DFT results

At the PBEsol level, the (110) surface of InAlN2 (I-42d) (6.6 Å film) shows an ionization energy of 5.31 eV.